DFT results

Task: estimate the one-shot HSE06 on r2SCAN+rVV10 orbitals and geometries result for a free-standing (111) slab of monoclinic (P21/c) HfO$_{2}$ with 5 cation layers (2×1 cell, bare) (remark: not checked against measurements).
Answer: surface energy σ (mean of both faces) 1.4 J m⁻² and energy above the bulk monoclinic (P21/c) polymorph 409.6 meV per cation

Task: estimate the PBEsol ΔSCF on r2SCAN+rVV10 geometries result for a surface Al atom (bonded to 6 Ni and 4 Al, and to Mg of the adsorbate; 0.1 Å below the adsorbate-free surface's top heavy atom) beside intact adsorbed MgCp2 on bare, unpassivated (110) NiAl (coverage 1.08 per nm²) (remark: its lab check passed, but had no case like this; partly dissociated, with a bond stretched by over 18%; its calibration, in a metal, may not carry over).
Answer: binding energy E$_{b}$ of the aluminum 2p3/2 level with respect to the Fermi energy after calibration to one experimental line 72.38 eV

Q: What does r2SCAN give for 4H-SiC (P63mc) with N on 2.08% of the C sites (1.0×10²¹ cm⁻³) (periodic array of neutral dopants, site beside 4 Si (quasi-cubic), at the undoped r2SCAN lattice, site symmetry 3m) (remark: not checked against measurements; another form is close in energy, and other methods may prefer it)?
A: The shift of the Fermi level relative to the conduction band edge due to spin-orbit coupling (rigid-band undoped host, same electron count) is 0.000 eV.

Q: What does PBEsol + non-self-consistent spin-orbit coupling on rescaled r2SCAN geometries give for an isolated 2.27 nm thick (110) slab of tetragonal tungsten disilicide (No. 139) (10 atomic layers, 300 K, current along [1-1-1]) (remark: not checked against measurements)?
A: The Sharvin conductance per unit width is 8.10 G₀/nm, the ballistic Landauer conductance per cross-sectional area G/A is 0.277 ×10¹⁵ S/m², the ballistic conductance per unit area normalised by its bulk value is 1.69 and the CRTA conductivity divided by the bulk value at identical τ is 0.796.

Q: What does HSE06 (relaxed in HSE06) + transition-state theory with r2SCAN prefactors give for hydrogen interstitial (H_i) in a-In-Ga-Zn-O with In:Ga:Zn = 2:3:1 (mean over samples) (remark: a learned potential made the glass; the activation energy is too high, to judge by measurements)?
A: The log10 of the defect diffusion coefficient in cm²/s for charge state +1 at 100 °C is -19.8, the log10 of the defect diffusion coefficient in cm²/s for charge state +1 at 200 °C is -16.0, the log10 of the defect diffusion coefficient in cm²/s for charge state +1 at 300 °C is -13.5 and the log10 of the defect diffusion coefficient in cm²/s for charge state +1 at 400 °C is -11.7.

Task: estimate the ωB97M-V/SMD//B3LYP-D4 result for Si(OSiH$_{3}$)$_{2}$(OH)–CH$_{3}$ + HF$_{2}$⁻(aq) (Si–C cleavage, low-k SiCOH cluster model) (3 further explicit waters, etchant at 1 mol/L, an alternative to the lowest path found, associative path) (remark: this method missed its lab check).
Answer: maximum Gibbs energy rise from the reactants or any minimum to a later transition state at 25 °C 162.5 kJ mol⁻¹

Q: What does r2SCAN + defect scattering theory give for aluminum at the silicon position in orthorhombic titanium disilicide (No. 63) (the 4c Si site whose nearest neighbor is Si at 2.38 Å) (remark: not checked against measurements)?
A: The average residual resistivity per at.% over crystal directions, dilute limit is 5.31 μΩ cm per at.%, the residual resistivity increase per at.% of defects along [100], dilute limit is 3.81 μΩ cm per at.%, the b-axis residual resistivity per atomic percent in the dilute limit is 8.92 μΩ cm per at.% and the specific residual resistivity along the c axis (dilute limit) is 3.20 μΩ cm per at.%.

Task: estimate the r2SCAN+rVV10 result for initially clean bixbyite In$_{2}$O$_{3}$(111) with 3.4 O atoms per nm² each replaced by 2 F (1.78 nm² cell) (remark: a rebuilt layer, which a real surface needn't reach).
Answer: VBM position of the slab on the absolute vacuum scale -7.09 eV and conduction band minimum of the slab relative to vacuum -5.65 eV

Task: estimate the DD-PBE0 on HSE06 geometries result for Mg on Si's site in α-quartz SiO2 (P3221) (charge -1, spin 1/2, about C1 symmetry, nucleus: O with 2 Si at 1.61 to 1.62 Å, 2.58 Å from the atom with the most spin) (remark: HSE06, which gave the structure, may spread the hole too far).
Answer: isotropic ¹⁷O HFCC -3.99 MHz, ¹⁷O axial hyperfine parameter b with A∥ = a + 2b -8.48 MHz, ¹⁷O NQCC -5.42 MHz and ∫(ρ↑ − ρ↓) dV over the atom's Voronoi cell 0.042 electrons

Q: What does r2SCAN+rVV10 give for the reaction Sc(CH3)2* + F* + CH4(g) → Sc(CH3)3* + HF(g) at a top Sc atom (originally bonded to 5 F) on ScF$_{3}$(100) slab at its fivefold-coordinated site (1.62 nm² cell) (remark: not checked against measurements)?
A: The reaction energy of the ligand uptake step is 2.81 eV.

Q: What does LDA give for a bilayer of H-WSTe (Te-W-S from the bottom) on WSe2 sliding from AbA BaB to AbA CbC stacking (sites lettered from the bottom, anions in capitals, strained to a common lattice) (remark: not checked against measurements; the LDA lacks long-range dispersion)?
A: The layer-layer binding energy in the AbA BaB registry is 14.93 meV Å⁻².

Task: estimate the transition-state theory on optB88-vdW//r2SCAN+rVV10 (no better than guessing on published processes) result for the initial uptake of MoO2Cl2 after the inhibitor (dimethylamino)trimethylsilane (100 Pa; a layer with a one-molecule gap in each cell wherever it stays) on clean Cu(111) vs. amorphous HfO$_{2}$ with 6.7 OH/nm² (precursor at 10 Pa) (remark: r2SCAN+rVV10 missed its lab check on sticking probabilities; first steps on ideal surfaces, not a film's selectivity; one patch of a glass that a learned potential made; the limits are for a further step that takes 1 s or no time; this approach missed its lab check on selectivity).
Answer: lower estimate of log10 of the relative uptake rate, Cu(111) vs. HfO$_{2}$, at T = 250 °C -5.7 and log10(uptake rate on Cu(111) / uptake rate on HfO$_{2}$) at 250 °C, upper limit 0.0

Task: estimate the r2SCAN result for an O atom (bonded to 1 Ga and 3 Zn at 1.82 to 2.33 Å) in amorphous Ga-Zn oxide (Ga:Zn = 1:1) (defect-free, quenched sample 2) (remark: such values missed their lab check; a learned potential made the glass; the sign means little, as η is near 1).
Answer: ¹⁷O NMR quadrupolar coupling parameter C_Q 3.42 MHz and quadrupole asymmetry parameter η 0.97

Task: estimate the ωB97M-V//PBE0-D3(BJ) result for the gas-phase reaction Te(OEt)2 → Te(OH)(OEt) + C2H4 (remark: not checked against measurements).
Answer: reaction enthalpy at 298 K 63.1 kJ mol⁻¹, Gibbs free energy change of the reaction at 298 K and 1 bar 12 kJ mol⁻¹, Gibbs free energy change of the reaction at 500 K and 1 bar -24 kJ mol⁻¹ and Gibbs free energy change of the reaction at 700 K and 1 bar -60 kJ mol⁻¹

Q: What does scalar-relativistic MP2 give for a pair of neutral N and Rb atoms in vacuum (lowest electronic state found, relative to the separate atoms) (remark: not checked against measurements)?
A: The interaction energy at a separation of 0.45 Å is 764.2 eV, the interaction energy at a separation of 0.5 Å is 568.1 eV, the interaction energy at a separation of 0.6 Å is 333.3 eV, the interaction energy at a separation of 0.7 Å is 202.5 eV, the interaction energy at a separation of 0.8 Å is 122.1 eV and the interaction energy at a separation of 0.9 Å is 72.74 eV.

Q: What does HSE06 on r2SCAN+rVV10 geometries give for rock salt GaN with Hf on 12.5% of the cation sites and compensating vacancies on 4.17% of the cation sites (stress-free, one quasi-random Ga40Hf6N48 cell) (remark: the same calculation in r2SCAN+rVV10 missed its lab check)?
A: The relative energy with respect to the wurtzite phase is 635.2 meV per formula unit.

Q: What does r2SCAN-D4//ωB97X-D3(BJ) give for the gas-phase ion-pair formation e⁻ + BMe2(OtBu) → BMe(OtBu)⁺ + CH3⁻ + e⁻ (remark: not checked against measurements)?
A: The thermodynamic threshold energy at 0 K is 9.40 eV.

Task: estimate the r2SCAN-D4/SMD//B3LYP-D4 result for the attack of F⁻(aq) that cleaves the Al–O linkage in Al(OH)$_{2}$(H$_{2}$O)–OSi(OH)$_{3}$ (a molecular model of aluminum silicate) (3 further explicit waters, etchant at 1 mol/L, a path on which the metal first binds the new group) (remark: this method missed its lab check; in ωB97M-V/SMD it lies below a neighboring minimum, so is no barrier from that side; includes the metal's uptake of water; the metal may hold too few waters; forms with a further bridge, which can be much lower, were left out).
Answer: free energy of the third transition state (Al-O bond breaking) with respect to the isolated reactants at 25 °C -21.6 kJ mol⁻¹

Q: What does collision-limit rate theory on ωB97M-V//ωB97X-D3(BJ) give for the gas-phase ligand exchange ScCp2Cl + BH3 → ScHCp2 + BH2Cl (remark: not checked against measurements; no saddle was found, and the real rate may be far lower)?
A: The upper bound on log10 k$_{HPL}$ at 100 °C (k in cm³/molecule/s) is -24.8, the upper bound on log10 k$_{HPL}$ at 200 °C (k in cm³/molecule/s) is -21.3, the upper bound on log10 k$_{HPL}$ at 300 °C (k in cm³/molecule/s) is -19.1 and the upper bound on log10 k$_{HPL}$ at 400 °C (k in cm³/molecule/s) is -17.5.

Task: estimate the rev-vdW-DF2 on r2SCAN+rVV10 geometries result for single Ti atom on freestanding monolayer 1H-WSe$_{2}$ with one W and its six coordinating Se atoms removed (remark: the same calculation in r2SCAN+rVV10 missed its lab check; includes a lasting relaxation of the sheet; the empty opening is metastable).
Answer: E$_{ads}$ at the most favorable site, referenced to the isolated atom, positive for binding 7.14 eV and ΔE$_{min}$ (ref. adatom on pristine sheet) -5.39 eV

Q: What does transition-state theory on rev-vdW-DF2//r2SCAN+rVV10 give for the reaction C11H19O2* + H2O → Hthd + OH* at a full inhibitor layer of 2,2,6,6-tetramethyl-3,5-heptanedione (enol) (bound by Hthd → C11H19O2* + ½ H2; 1.3 per nm²) on bare W(110) surface (1.48 nm² cell, gas at 10 Pa) (remark: r2SCAN+rVV10 missed its lab check on layers' densities and losses)?
A: The E$_{A}$ (Arrhenius) for volatile product desorption at 250 °C is 2.42 eV and the log10 k in s⁻¹ for the product desorption step at 250 °C is -2.0.

Task: estimate the r2SCAN+rVV10 result for Sb-doped m-ZrO$_{2}$ (P21/c), 18.8 cat% Sb, with 4.69% compensating O vacancies (stress-free, one quasi-random Zr26Sb6O61 cell).
Answer: mass density ρ 5.840 g cm⁻³ and effective polar phonon frequency 312 1/cm

Task: estimate the HSE06 result for hexagonal LaCu$_{2}$ (No. 191) (remark: not checked against measurements).
Answer: ballistic conductance per unit area across the (0001) plane 0.489 ×10¹⁵ S/m², ballistic conductance per unit area across the (10$\bar{1}$0) plane 0.686 ×10¹⁵ S/m², ballistic conductance per unit area across the (11$\bar{2}$0) plane 0.710 ×10¹⁵ S/m², ballistic conductance per unit area across the (10$\bar{1}$1) plane 0.639 ×10¹⁵ S/m² and direction-averaged specific Sharvin conductance 0.653 ×10¹⁵ S/m²

Q: What does RPBE give for dangling bond on a silicon atom with two Si and one O nearest neighbors, in the vicinity of the SiO$_{2}$/Si(001) interface (1.2 Å into the Si from interface 1, total charge 0, reaction: Si• + HCl → Si-Cl + H) (remark: one path at one site in one model; the released atom ends up bonded, not free; an end point may not be fully relaxed; the path dips below its start; the path dips below its end; not checked against measurements)?
A: The reaction energy is -0.95 eV.

Q: What does r2SCAN give for an O atom (bonded to 3 Ga; 3.09 Å from the defect) at interstitial H (charge +1; as a hydroxyl; nearest metals Ga at 2.5 Å, Ga at 2.6 Å, Ga at 2.6 Å, Ga at 3.2 Å and Ga at 3.3 Å) in amorphous Ga2O3 (remark: such values missed their lab check; a learned potential made the glass)?
A: The ¹⁷O NMR quadrupolar coupling parameter C_Q is 6.35 MHz and the quadrupole asymmetry parameter η is 0.44.

Task: estimate the r2SCAN + T-matrix and Boltzmann transport result for zinc at the boron position in zincblende boron nitride (charge -1, no free-carrier scattering, 1e20 defects/cm³) (remark: this method missed its lab check on dopants that give free carriers).
Answer: lattice thermal conductivity κ$_{L}$ at room temperature in the mass-only approximation for defect scattering 364 W/(m K)

Q: What does rev-vdW-DF2 give for BHOC(CF$_{3}$)(CHC(CF$_{3}$)(O))* → BOC(CF$_{3}$)(CHC(CF$_{3}$)(O))* + H* on Rh(211) (remark: not checked against measurements)?
A: The surface reaction energy ΔE, each adsorbate in its own cell is -0.82 eV.

Q: What does r2SCAN give for the aluminum self-interstitial in tetragonal Al$_{4}$Ca (No. 139) (remark: not checked against measurements)?
A: The effective E$_{f}$ of the defect in stoichiometric material at 300 °C is 2.06 eV.

Q: What does PBE0-D3(BJ)//ωB97X-D3(BJ) give for the gas-phase ion-pair formation e⁻ + Co(CO)(NO)(NCMe) → Co(NO)(NCMe)⁻ + CO⁺ + e⁻ (NCMe: acetonitrile) (remark: not checked against measurements)?
A: The thermodynamic threshold energy at 0 K is 14.38 eV.

Task: estimate the r2SCAN+rVV10 result for the reaction [C3H7O]* + Ru(EtCp)2 → EtCp* + [C3H7O]Ru(EtCp) (Ru(EtCp)2 = bis(ethylcyclopentadienyl)ruthenium) at a full inhibitor layer of isopropanol (bound by iPrOH → C3H7O* + ½ H2; 3.8 per nm²) on bare Ru(0001) surface (1.57 nm² cell) (remark: not checked against measurements; from a constrained structure, not a true saddle; the products lie above the transition state; the top may be a constrained point on the way into the layer).
Answer: transition-state energy referenced to the reactants at infinite separation 1.49 eV

Q: What does rev-vdW-DF2 give for SiClCH₂CHCH₂ on the Ni/Si-terminated (111) surface of NiSi (remark: the surface itself rearranges)?
A: The adsorbate net charge from Bader charge analysis is -1.13 e, the ΔΦ upon adsorption (1 adsorbate per 1.16 nm²) is -0.21 eV and the highest harmonic vibrational frequency of the adsorbate is 2993 1/cm.

Q: What does LAK + Boltzmann transport give for MnP-structured PdSi(010) with a thin SiO$_{2}$ capping layer made by melt-quenching (layer of 39 atoms per nm², mean of 2 samples, 137 Å² surface cell) (remark: the same calculation in r2SCAN missed its lab check on pure metals; a learned potential made the layer)?
A: The surface diffuseness 1 − p (0 = fully specular) is 0.921, the thickness-normalized surface resistivity contribution, Δρ·t per surface, thick film, current-direction average is 20.85 μΩ cm nm, the thickness-normalized surface resistivity contribution, Δρ·t per surface, thick film, [100] current direction is 16.12 μΩ cm nm and the thickness-normalized surface resistivity contribution, Δρ·t per surface, thick film, [001] current direction is 25.59 μΩ cm nm.